1. bare θ-TaN(0001), ending in Ta, Si atom (in C4H12NSi; bonded to N and 2 C, and to 2 Ta of the surface) of reacted SiMe2(NMe2)2 (split into C4H12NSi (on Ta) and C2H6N (on Ta)), surface coverage 1.12 nm⁻²: r²SCAN ΔSCF on r²SCAN+rVV10 geometries (remark: not checked against measurements; the surface is metastable, as it has a lower form; other products may be lower) core-level Si 2p3/2 binding-energy shift (relative to Si bonded to 2 N and 2 C in gaseous SiMe2(NMe2)2, after adding the adsorbate-free surface's work function) -0.60 eV, initial-state part of the Si 2p3/2 shift (relative to Si bonded to 2 N and 2 C in gaseous SiMe2(NMe2)2, after adding the adsorbate-free surface's work function) 2.14 eV, final-state (screening) part of the Si 2p3/2 shift (relative to Si bonded to 2 N and 2 C in gaseous SiMe2(NMe2)2, after adding the adsorbate-free surface's work function) -2.74 eV
2. clean W(110), Si atom (in Cl3Si; bonded to 3 Cl, and to 3 W of the surface) of the adsorbed product of the step SiCl4 → SiCl3* + Cl*, surface coverage 0.88 nm⁻²: r²SCAN ΔSCF on r²SCAN+rVV10 geometries (remark: not checked against measurements; the product may have lower forms) core-level Si 2p3/2 binding-energy shift (relative to Si bonded to 4 Cl in gaseous SiCl4, after adding the adsorbate-free surface's work function) -3.97 eV, initial-state part of the Si 2p3/2 shift (relative to Si bonded to 4 Cl in gaseous SiCl4, after adding the adsorbate-free surface's work function) -1.02 eV, final-state (screening) part of the Si 2p3/2 shift (relative to Si bonded to 4 Cl in gaseous SiCl4, after adding the adsorbate-free surface's work function) -2.95 eV
3. bare AlN (101̄0) substrate, Si atom (bonded to N and 3 C; one of 2 alike) of intact adsorbed SiMe3(NHSiMe3), surface coverage 0.59 nm⁻²: HSE06 ΔSCF on r²SCAN+rVV10 geometries (remark: not checked against measurements; at best metastable, as a reacted form is lower) core-level Si 2p3/2 binding-energy shift (relative to Si bonded to N and 3 C in gaseous SiMe3(NHSiMe3)) 0.70 eV
4. low-cristobalite SiO₂ (101) facet terminated by single silanols at 4.9/nm², Si atom (in C6H18BiClSbSi2; bonded to 3 C and Sb; one of 2 alike) of the adsorbed product of the step O-BiCl2* + Sb(SiMe3)3 → O-BiCl(Sb(SiMe3)2)* + SiMe3Cl (earlier: BiCl3 binds at O-H and loses Cl as HCl), surface coverage 0.61 nm⁻²: r²SCAN ΔSCF on r²SCAN+rVV10 geometries (remark: not checked against measurements; the product may have lower forms; less sure, as electrons probably drifted into a level that the hole pulls down) core-level Si 2p3/2 binding-energy shift (relative to Si bonded to 3 C and Sb in gaseous Sb(SiMe3)3) 0.03 eV, final-state (screening) part of the Si 2p3/2 shift (relative to Si bonded to 3 C and Sb in gaseous Sb(SiMe3)3) -0.54 eV
5. clean Pt(111), Si atom (in SiH3; bonded to 3 H, and to Pt of the surface) of the adsorbed product of the step SiH4 → SiH3* + H*, surface coverage 0.94 nm⁻²: r²SCAN ΔSCF on r²SCAN+rVV10 geometries (remark: not checked against measurements; the program warned about the relaxation's electronic state; the product may have lower forms) core-level Si 2p3/2 binding-energy shift (relative to Si bonded to 4 H in gaseous SiH4, after adding the adsorbate-free surface's work function) -2.32 eV, initial-state part of the Si 2p3/2 shift (relative to Si bonded to 4 H in gaseous SiH4, after adding the adsorbate-free surface's work function) 0.78 eV, final-state (screening) part of the Si 2p3/2 shift (relative to Si bonded to 4 H in gaseous SiH4, after adding the adsorbate-free surface's work function) -3.10 eV
6. pristine bixbyite-type In₂O₃(111), Si atom (in Cl3Si; bonded to 3 Cl, and to O of the surface) of reacted SiCl4 (split into Cl3Si (on O) and Cl (on In)), surface coverage 0.56 nm⁻²: PBEsol ΔSCF on r²SCAN+rVV10 geometries (remark: not checked against measurements; other products may be lower) core-level Si 2p3/2 binding-energy shift (relative to Si bonded to 4 Cl in gaseous SiCl4) -1.42 eV
7. clean Ti(0001), Si atom (in C3H7Si; bonded to 3 C, and to 4 Ti of the surface) of reacted SiMe3Cl (split into C3H7Si (on Ti), 2 × H (on Ti) and Cl (on Ti)), surface coverage 0.84 nm⁻²: RPBE ΔSCF on r²SCAN+rVV10 geometries (remark: not checked against measurements; other products may be lower) core-level Si 2p3/2 binding-energy shift (relative to Si bonded to 3 C and Cl in gaseous SiMe3Cl, after adding the adsorbate-free surface's work function) -2.49 eV
8. clean Ru(0001), Si atom (bonded to 2 H and 2 N) of intact adsorbed SiH2(NEt2)2, surface coverage 0.63 nm⁻²: RPBE ΔSCF on r²SCAN+rVV10 geometries (remark: not checked against measurements; at best metastable, as a reacted form is lower; a charge-transfer final state, so the main line may lie higher) core-level Si 2p3/2 binding-energy shift (relative to Si bonded to 2 H and 2 N in gaseous SiH2(NEt2)2, after adding the adsorbate-free surface's work function) -0.05 eV
9. hydroxylated anatase TiO₂(001) surface (4.7 terminal OH/nm²), Si atom (bonded to 3 H and N; one of 2 alike) of intact adsorbed trisilylamine, surface coverage 0.78 nm⁻²: HSE06 ΔSCF on r²SCAN+rVV10 geometries (remark: not checked against measurements; the real surface's full reconstruction is left out) core-level Si 2p3/2 binding-energy shift (relative to Si bonded to 3 H and N in gaseous SiH3(NSi2H6)) -0.60 eV
10. F-covered Si(100)-p(2×1) with all dimers doubly occupied (one F per dimer Si), Si atom (in H8NSi3; bonded to 2 H and N, and to F of the surface) of reacted trisilylamine (split into FH8NSi3 (with F from the slab, with no bond to the surface) and H (on Si)), surface coverage 0.85 nm⁻²: HSE06 ΔSCF on r²SCAN+rVV10 geometries (remark: not checked against measurements; other products may be lower) core-level Si 2p3/2 binding-energy shift (relative to Si bonded to 3 H and N in gaseous SiH3(NSi2H6)) 0.61 eV
11. bare (101̄0) face of beta-Si₃N₄, Si atom (bonded to 3 C and N) of intact adsorbed SiMe3(NMe2), surface coverage 0.76 nm⁻²: HSE06 ΔSCF on r²SCAN+rVV10 geometries (remark: not checked against measurements; a bond of the surface opens) core-level Si 2p3/2 binding-energy shift (relative to Si bonded to N and 3 C in gaseous SiMe3(NMe2)) 1.37 eV
12. bare (1̄11) surface of monoclinic HfO₂, Si atom (in CH3Cl2Si; bonded to C and 2 Cl, and to O of the surface) of reacted SiMeCl3 (split into CH3Cl2Si (on Hf and O) and Cl (on Hf)), surface coverage 0.76 nm⁻²: HSE06 ΔSCF on r²SCAN+rVV10 geometries (remark: not checked against measurements; other products may be lower) core-level Si 2p3/2 binding-energy shift (relative to Si bonded to C and 3 Cl in gaseous SiMeCl3) -0.86 eV
13. hydroxyl-covered (0001) face of alpha-Al₂O₃ bearing 15.3 bridged OH groups per square nanometre, Si atom (in a molecule with no bond to the surface; bonded to 4 O) of intact adsorbed Si(OEt)4, surface coverage 0.73 nm⁻²: r²SCAN ΔSCF on r²SCAN+rVV10 geometries (remark: not checked against measurements) core-level Si 2p3/2 binding-energy shift (relative to Si bonded to 4 O in gaseous Si(OEt)4) -0.45 eV, initial-state part of the Si 2p3/2 shift (relative to Si bonded to 4 O in gaseous Si(OEt)4) 0.27 eV, final-state (screening) part of the Si 2p3/2 shift (relative to Si bonded to 4 O in gaseous Si(OEt)4) -0.72 eV
14. bare InP(110), Si atom (bonded to 2 N and 2 C) of intact adsorbed SiMe2(NMe2)2, coverage 0.68 per nm²: HSE06 ΔSCF on r²SCAN+rVV10 geometries (remark: not checked against measurements) core-level Si 2p3/2 binding-energy shift (relative to Si bonded to 2 N and 2 C in gaseous SiMe2(NMe2)2) 0.30 eV
15. bare hexagonal La2O3(0001), Si atom (in Cl2HSi; bonded to H and 2 Cl, and to O of the surface) of reacted SiHCl3 (split into Cl2HSi (on La and O) and Cl (on La)), coverage 0.83 per nm²: HSE06 ΔSCF on r²SCAN+rVV10 geometries (remark: not checked against measurements; other products may be lower; a little less sure, as it converged slowly) core-level Si 2p3/2 binding-energy shift (relative to Si bonded to H and 3 Cl in gaseous SiHCl3) -2.20 eV
16. bare GaN(10-10), Si atom (bonded to 3 Cl and Si) of intact adsorbed Si2Cl6, coverage 1.01 per nm²: PBEsol ΔSCF on r²SCAN+rVV10 geometries (remark: not checked against measurements; partly dissociated, with a bond stretched by over 18%; at best metastable, as a reacted form is lower) core-level Si 2p3/2 binding-energy shift (relative to Si bonded to 3 Cl and Si in gaseous Si2Cl6) -1.47 eV